DFT results

## GeN₆Si₂Zn₃ [C2/m]
DFT-PBEsol results
avg. distance from Si to its 6 NNs: 1.928 Å
avg. distance from Ge to its 6 NNs: 2.010 Å

## GeHfO₈Si₂ [P1̄]
DFT-PBE results
avg. distance from Si to its 6 NNs: 1.835 Å

## Ge₂N₆SiZn₃ [C2/m]
DFT-PBEsol results
avg. distance from Si to its 6 NNs: 1.936 Å
avg. distance from Ge to its 6 NNs: 2.023 Å

## PtPdNi2Si4 [Pm]
DFT-PBEsol results
avg. distance from Si to its 6 NNs: 2.422 Å

## O₈Si₃Sn [P2/m]
DFT-PBE results
avg. distance from Si to its 6 NNs: 1.823 Å

## GeO₈Si₂Sn [P1̄]
DFT-r2SCAN results
avg. distance from Si to its 6 NNs: 1.808 Å